Computed values

Compound & Symmetry & Case & Method & Density of states N(E) averaged over approximately EF ± 0.2 eV [states/eV per atom] & Average vF [10⁵ m/s] \\
\hline
TiW & Cmmm & (001) plane strained biaxially by -3%, remaining dimensions unchanged & r²SCAN+rVV10 & 1.243 & 4.499 \\